{"formula": "Ca2SnS3", "sg": "Immm", "xc": "r2SCAN", "field gradient Vzz (Ca) [×10²¹ V/m²]": 0.129, "field gradient's asymmetry (Ca)": 0.78, "quadrupole coupling size (Ca) [MHz]": 0.127, "highest NQR line (Ca) [MHz]": 0.026, "field gradient Vzz (Sn) [×10²¹ V/m²]": -5.72, "field gradient's asymmetry (Sn)": 0.03}
{"formula": "Ba3Pu4O12", "sg": "Im-3", "xc": "r2SCAN shifted to the HSE06 gap", "refractive index at long wavelengths": 2.19, "electronic permittivity": 4.78, "refractive index at 589 nm": 2.35, "onset of direct absorption at 1 per μm [eV]": 2.52, "calculated onset above band gap [eV]": 0.11, "onset of direct absorption at 10 per μm [eV]": 2.83}